DFT results

We ran r2SCAN+rVV10 on orthorhombic SrNaAs [Pnma, no. 62] and found that its hole mass (along b) is 0.34 m_e, its hole mass (along a) is 1.3 m_e and its hole mass (along c) is 2.8 m_e.

We ran r2SCAN+rVV10 on Rb2ThCl8 [C2/m] and found that its hole mass (along b) is 3.2 m_e, its hole mass (at 6° from the normal to the bc plane) is 3.3 m_e and its hole mass (at 6° from c) is 9.5 m_e.

We ran r2SCAN+U on tetragonal MnSr2SbO6 [I4/m, no. 87] and found that its hole mass (in the ab plane) is 1.7 m_e and its hole mass (along c) is 0.44 m_e.

We ran r2SCAN+rVV10 on triclinic C12H22CoN4O6 [P-1, no. 2] and found that its hole mass (at 3° from a) is 19 m_e.

We ran r2SCAN+rVV10 on Tl3PbIn3Br8 [R-3m] and found that its hole mass (in the ab plane) is 0.43 m_e and its hole mass (along c) is 0.39 m_e.

We ran r²SCAN on orthorhombic K2BrClF8 [Immm, no. 71] and found that its hole mass (along a) is 3.0 m_e, its hole mass (along b) is 3.4 m_e and its hole mass (along c) is 40 m_e.

We ran r2SCAN+rVV10 on monoclinic PdAs2F8 [C2/m, no. 12] and found that its hole mass (along b) is 7.9 m_e, its hole mass (at 12° from the normal to the ab plane) is 8.5 m_e and its hole mass (at 12° from a) is 27 m_e.

When C14H9Cl2NO5 [P-1] is calculated with r2SCAN+rVV10, the hole mass (at 13° from [101]) is 3.1 m_e, the hole mass (at 21° from the normal to the bc plane) is 8.2 m_e and the hole mass (at 14° from the normal to the ac plane) is 31 m_e.

When K2ThGeTe4 [P2/m] is calculated with r2SCAN+rVV10, the hole mass (along b) is 0.82 m_e, the hole mass (at 2° from a) is 0.98 m_e and the hole mass (at 2° from the normal to the ab plane) is 11 m_e.

When monoclinic CrLi2NaCl6 [C2/c, no. 15] is calculated with r2SCAN+U, the hole mass (at 15° from c) is 2.3 m_e and the hole mass (at 15° from the normal to the bc plane) is 7.2 m_e.

We ran r2SCAN+rVV10 on tetragonal TiBa3S5 [I4/mcm, no. 140] and found that its hole mass (in the ab plane) is 1.4 m_e and its hole mass (along c) is 0.39 m_e.

When trigonal PuLiNaBr6 [P-31c, no. 163] is calculated with r2SCAN+rVV10, the hole mass (in the ab plane) is 7.7 m_e and the hole mass (along c) is 1.6 m_e.

We ran r²SCAN on orthorhombic Li3IO4 [Pmn21, no. 31] and found that its hole mass (along a) is 2.5 m_e, its hole mass (along b) is 7.7 m_e and its hole mass (along c) is 16 m_e.

We ran r2SCAN+rVV10 on monoclinic PbAgCl3 [Cm, no. 8] and found that its hole mass (at 2° from c) is 0.51 m_e, its hole mass (along b) is 3.5 m_e and its hole mass (at 2° from the normal to the bc plane) is 18 m_e.

When tetragonal Hg3MgSe4 [I-42m, no. 121] is calculated with r2SCAN+rVV10, the hole mass (in the ab plane) is 0.79 m_e and the hole mass (along c) is 0.77 m_e.

When tetragonal Mo4ZrNa4O16 [I41/a, no. 88] is calculated with r²SCAN, the hole mass (in the ab plane) is 14 m_e and the hole mass (along c) is 27 m_e.

We ran r2SCAN+U on monoclinic CrSr2O4 [P21/c, no. 14] and found that its hole mass (at 5° from a) is 6.8 m_e, its hole mass (along b) is 8.4 m_e and its hole mass (at 5° from the normal to the ab plane) is 11 m_e.

We ran r2SCAN+U on Rb2FeSbF6 [I4/mmm] and found that its hole mass (in the ab plane) is 20 m_e and its hole mass (along c) is 1.8 m_e.

When tetragonal C8H9CuF8N4Sb [P4/nmm, no. 129] is calculated with r2SCAN+rVV10, the hole mass (in the ab plane) is 5.5 m_e and the hole mass (along c) is 1.2 m_e.

When monoclinic UAgBr5 [C2/c, no. 15] is calculated with r2SCAN+rVV10, the hole mass (at 3° from c) is 2.5 m_e, the hole mass (along b) is 14 m_e and the hole mass (at 3° from the normal to the bc plane) is 33 m_e.

We ran r2SCAN+rVV10 on tetragonal SnGaAgS4 [I-4, no. 82] and found that its hole mass (in the ab plane) is 1.9 m_e and its hole mass (along c) is 2.6 m_e.

When orthorhombic AlInP2S8 [P222, no. 16] is calculated with r2SCAN+rVV10, the hole mass (along b) is 1.4 m_e, the hole mass (along a) is 1.8 m_e and the hole mass (along c) is 1.8 m_e.

We ran r²SCAN on rhombohedral Be3TbP3 [R-3, no. 148] and found that its hole mass (in the ab plane) is 0.29 m_e and its hole mass (along c) is 0.52 m_e.

When rhombohedral NbGaBa2O6 [R-3m, no. 166] is calculated with r²SCAN, the hole mass (in the ab plane) is 2.9 m_e and the hole mass (along c) is 5.1 m_e.